Calculated properties

HSE06 hybrid DFT run on Ca2LaSbO6 (P21/c), (001) surface, 4.1 Å film finished: calculated E_g = 2.93 eV
LAK run on AlV3Zr2 (R-3m, No. 166), neutral vacancy on the vanadium sublattice (v_V), 24-atom cell finished: near-Fermi-level density of states (DOS, window half-width ≈ 0.4 eV) = 1.237 states/eV per atom
r2SCAN meta-GGA run on α-FeSi2, Sb substituting for Si (Sb_Si), 1 in 36 finished: near-Fermi-level density of states (DOS, window half-width ≈ 0.4 eV) = 0.422 states/eV per atom
r²SCAN+D3(BJ) run on Cu2In2SeS3 (C2) finished: enthalpy of formation = -0.65 eV per atom
vdW-DF-cx run on FeMnO7Sr3 (I4mm, No. 107), F substituting for O (F_O) (next to 1 Fe and 1 Mn), 1 in 28 (remark: doubtful: it includes the strain energy of another functional's geometry) finished: energy of substitution = -1.62 eV
HSE06 hybrid DFT run on Sb6S2Te7 (C2/m), I substituting for Te (site 2 of 4), 1 in 21 (remark: doubtful: the cells may differ in a second way, such as a distortion that only some of them made, so their differences needn't come from the stated change) finished: calculated widest DOS gap near the Fermi level E_F = 0.683 eV
HSE06 hybrid DFT run on Au2Sb (P63/mmc), (0001) surface, 17.1 Å film finished: near-Fermi-level density of states (DOS, window half-width ≈ 0.2 eV) = 0.369 states/eV per atom
EV93 run on LaFeF6 (Fm-3m), (001) surface, 8.5 Å film finished: net spin moment = 0.62 Bohr magnetons per atom